First-principles data

* the reaction CO* → C* + O* on Si-terminated MnP-type RhSi(011) (axes b < a < c): RPBE//rev-vdW-DF2 (remark: a much lower path may exist) forward activation barrier from the adsorbed reactant 2.48 eV, saddle-point energy with respect to the gaseous reactant 1.67 eV
* amorphous indium gallium zinc oxide with an atomic ratio of In:Ga:Zn = 4:2:3, Ga atom (bonded to 4 O; 2.62 Å from the defect) at interstitial H (charge +1; as a hydroxyl; nearest metals Zn at 2.5 Å, In at 2.6 Å, Ga at 2.6 Å, In at 3.3 Å and Ga at 3.4 Å): r2SCAN meta-GGA (remark: not checked against measurements; a learned potential made the glass; includes a lasting rearrangement of the glass; without the cell's charged background, about 0.2 eV higher per unit of positive charge; with the core hole its sign may differ) Ga 1s binding energy shift in the initial-state approximation, relative to the Ga mean in the pristine film 0.00 eV, initial-state Ga 1s core-level binding energy shift relative to the same atom in the defect-free structure -0.10 eV
* clean W(110), reaction HfCp(NMe2)3 → C11H22HfN3* + H* (by C-H scission; HfCp(NMe2)3 = (cyclopentadienyl)tris(dimethylamido)hafnium) at a full inhibitor layer of trimethoxy(propyl)silane (bound by Si(nPr)(OMe)3 → SiC5H13O2* + CH2O* + ½ H2; 2.0 per nm²), 1.48 nm² periodic slab, gas held at 10 Pa: transition-state theory on r²SCAN+rVV10 (remark: not checked against measurements; a product has no bond to the surface, and might desorb; assumes that the H is carried off; the inhibitors move aside, over an unknown barrier; with estimated vibrations) log10 of the net turnover frequency in s⁻¹ at 150 °C, neglecting competing reactions -14.8, log10 of the net turnover frequency in s⁻¹ at 250 °C, neglecting competing reactions -13.3, log10 of the net turnover frequency in s⁻¹ at 350 °C, neglecting competing reactions -12.3
* the aqueous half-reaction [Cu(OH)(H2O)5]⁺ + e⁻ ⇌ [Cu(OH)(H2O)] + 4 H2O: PBE0-D3(BJ)/SMD//B3LYP-D4 with no outer waters and a literature proton hydration energy (remark: the same calculation in ωB97M-V/SMD missed its lab check; the method's mean absolute error on like measurements is 0.38 V) standard potential E° vs. SHE 0.46 V
* N_Ir in the first atomic plane of stepped Ir(211), structural relaxation displaces nitrogen from the site: RPBE on rescaled rev-vdW-DF2 geometries (remark: the same calculation in rev-vdW-DF2 missed its lab check on pure metals) ΔE for host + NH₃(g) → host with N in place of one Ir + 3/2 H₂(g) + Ir(s) 1.19 eV, segregation energy relative to the equivalent site 4.6 Å below the surface (negative if this site is favored) -3.56 eV
* polar orthorhombic (Pca21) Hf0.5Zr0.5O2 with Be on 3.12% of the cation sites and compensating vacancies on 1.56% of the O sites, stress-free, one quasi-random Zr16Hf15BeO63 cell: r2SCAN meta-GGA (remark: not checked against measurements) mean optical dielectric constant 4.78
* bare Si(100) slab with p(2×2) dimer buckling, C atom (bonded to 3 H and N; C-N 1.48 Å; one of 5 alike) of intact adsorbed HfCp(NMe2)3, adsorption density 0.85 nm⁻²: PBEsol ΔSCF on r²SCAN+rVV10 geometries (remark: not checked against measurements; partly dissociated, with a bond stretched by over 18%) carbon 1s binding energy relative to that of C bonded to 3 H and one N in cyclopentadienyl tris(dimethylamino)hafnium vapour 0.27 eV
* initial complex formed by YCl₃ and SiH₄ en route to Y(SiH₃)Cl₂ and HCl via gas-phase silylation, in the singlet electronic state: PW6B95-D3(BJ)//ωB97X-D3(BJ) (remark: not checked against measurements) 298 K enthalpy referenced to the isolated reactants -38.4 kJ/mol
* TiBr* → Ti* + Br* on Al-terminated γ-TiAl(110): optB88-vdW//rev-vdW-DF2 (remark: the same calculation in rev-vdW-DF2 missed its lab check) forward activation barrier from the adsorbed reactant 0.88 eV
* molecular O₂ at an interstitial site in a-InGaZnO₄ with a reduced density of 4.75 g/cm³, adjacent to a void, where the charge 0 state is a triplet O₂ molecule with no metal bound to either O, Fermi energy at the conduction band edge, relative to gaseous O₂: r2SCAN meta-GGA (remark: a learned potential made the glass; not checked against measurements, and a related check on crystals missed; without dispersion; one site in one model) E^f (q = 0) -0.17 eV
* antipolar orthorhombic (Pbca) Hf0.5Zr0.5O2 with La on 3.12% of the cation sites and Ta on 3.12% of the cation sites, stress-free, one quasi-random Hf15Zr15LaTaO64 cell: r²SCAN+rVV10 cell volume normalized per cation site 33.53 Å3
* Cu₂O(100) with 5.6 bridging OH/nm² (model of native copper oxide), dicarbonyl(methylcyclopentadienyl)(nitrosyl)molybdenum adsorbed, A = 1.43 nm² per cell: transition-state theory on HSE06-D3(BJ)//r²SCAN+rVV10 (remark: not checked against measurements) activation energy for molecular desorption from the Arrhenius equation at 250 °C 0.92 eV, log10 of the rate constant for non-dissociative desorption in s⁻¹ at 150 °C 7.0, log10 of the rate constant for non-dissociative desorption in s⁻¹ at 250 °C 9.1, log10 of the rate constant for non-dissociative desorption in s⁻¹ at 350 °C 10.5, log10 of the rate constant for non-dissociative desorption in s⁻¹ at 450 °C 11.5